1. SrPt (P6<sub>3</sub>/mmc): GGA-PBE net magnetic moment μ 0.00 μB per atom
2. CsH<sub>3</sub> (P4/mmm): HSE net magnetic moment μ 0.00 μB per atom